Simulation summary

Within GGA-PBEsol, Ca2Sc2CAs2 in P-6m2 (uniaxially strained by +2.4% along [0001]) is found to have a lowest optical phonon at the zone centre (negative if imaginary) of 75.72 cm⁻¹. Within PET-OMat-S (machine-learned potential), TiCuAl in I4mm is found to have a lowest optical phonon at the zone centre (negative if imaginary) of 182.7 cm⁻¹. Sn2SeO3 in R-3m was studied in GGA-PBEsol, where its lowest optical phonon at the zone centre (negative if imaginary) equals 65.61 cm⁻¹. A free-standing 2D crystal of SbVC2 (+1.2% equibiaxial in-plane strain) was studied in GGA-PBE, where its lowest optical phonon at the zone centre (negative if imaginary) equals 101.2 cm⁻¹. Within GGA-PBE, Zn2CdO3 in Cmc21 (+3% (001) biaxial strain, out-of-plane dimension fixed) is found to have a lowest optical phonon at the zone centre (negative if imaginary) of 77.89 cm⁻¹. Within PET-OMat-S (machine-learned potential), KSbV2O8 in R-3 is found to have a lowest optical phonon at the zone centre (negative if imaginary) of 21.82 cm⁻¹. Within LDA, 1T-HfS2 in P-3m1 (+2.25% shear strain between [1-100] and [11-20]) is found to have a lowest optical phonon at the zone centre (negative if imaginary) of 151.7 cm⁻¹. Within MACE-MPA-0 (machine-learned potential), CuPt-ordered GaAlAs2 in R3m is found to have a lowest optical phonon at the zone centre (negative if imaginary) of 70.55 cm⁻¹. Ni2CoInSb in P3m1 was studied in MACE-MPA-0 (machine-learned potential), where its lowest optical phonon at the zone centre (negative if imaginary) equals 70.43 cm⁻¹. Within GGA-PBEsol, ZnInGaTe4 in C2 (remark: doubtful: it relaxed to a cell whose proportions differ from the given one's by over 8%) is found to have a lowest optical phonon at the zone centre (negative if imaginary) of 52.87 cm⁻¹, a mean electronic relative permittivity of 11.25 and a long-wavelength refractive index (mean over directions) of 3.354. vacancy-ordered double perovskite Cs2PdI6 was studied in r²SCAN, where its lowest optical phonon at the zone centre (negative if imaginary) equals 24.21 cm⁻¹. Within GGA-PBEsol, cristobalite-type GeO2 in P41212 ((001) biaxial strain, ε = +1.2%) is found to have a lowest optical phonon at the zone centre (negative if imaginary) of 64.90 cm⁻¹. MgHgSeTe in P3m1 was studied in r²SCAN, where its lowest optical phonon at the zone centre (negative if imaginary) equals 26.36 cm⁻¹. La2RuAlO6 in Fm-3m was studied in LDA, where its lowest optical phonon at the zone centre (negative if imaginary) equals -172.6 cm⁻¹. Within GGA-PBEsol, rutile TiO2 in P42/mnm (remark: doubtful) is found to have a lowest optical phonon at the zone centre (negative if imaginary) of 82.92 cm⁻¹. Within MACE-MPA-0 (machine-learned potential), ordered Sn0.2Ge0.4Si0.4 in Cm is found to have a lowest optical phonon at the zone centre (negative if imaginary) of 63.88 cm⁻¹.